Simulation summary

Q: What does hybrid DFT (HSE06) give for ZnGaON (No. 26)?
A: The calculated band gap is 1.79 eV.

Q: What does DFT (r2SCAN) give for ordered Sr0.5Ca0.5La7 (No. 123)?
A: The calculated band gap is 0.00 eV.

Task: estimate the DFT (r2SCAN) result for VIr8 (No. 139).
Answer: calculated band gap 0.00 eV

Task: estimate the DFT (r2SCAN) result for Sc4CoPd2 (R-3m).
Answer: calculated band gap 0.00 eV